Computed values

Formula & Case & Functional & Remark & Result \\
\hline
N_O near the SiO$_{2}$/Si$_{3}$N$_{4}$ interface & z = 0.3 Å into a-Si$_{3}$N$_{4}$ (z = 0 at interface 2), bonding neighbors: 2 Si & HISS & one site in one model; the same calculation in HSE06 missed its lab check & U_eff = E(q+1) + E(q−1) − 2E(q) at q = 0 1.27 eV \\
H-terminated Si(110) except at the reaction site & reaction I* + H* → HI(g) (recombinative desorption) at two top atoms that face each other across a trough (Ge-I and Ge-H), periodic surface cell, 1.25 nm² & rev-vdW-DF2//r2SCAN+rVV10 & not checked against measurements & overall reaction energy, products separated 2.53 eV \\